Simulation summary

BaCaHf$_{2}$O$_{6}$ [Fm-3m, #225]; DFT-r2SCAN; mean electron effective mass: 0.51 m_e